First-principles data

| crystal | symmetry | theory | correction by diffusion Monte Carlo to the cohesive energy [eV per atom] |
|---|---|---|---|
| Na3ScCl6 | P21/c | diffusion Monte Carlo on cohesion (with LDA's fixed nodes, against r2SCAN) | 0.06 |